Computed values

compound & case & method & remark & quadrupole coupling C_Q of ¹⁷O [MHz] \\
\hline
amorphous InGaZnO₄ & O atom (bonded to 2 In and 1 Ga; 3.11 Å from the defect) at an O vacancy (charge +2; the missing O was bonded to 2 In and 1 Zn; nearest metals In at 2.2 Å, Ga at 2.4 Å, Zn at 2.7 Å, Ga at 3.0 Å and In at 3.0 Å) & LAK on r²SCAN geometries & such values missed their lab check; a learned potential made the glass & 5.37 \\